Crystal; Space group; Method; Energy of formation [eV per atom]
rhombohedral Lu₉Al₇O₂₄; R-3c; HSE06; -3.4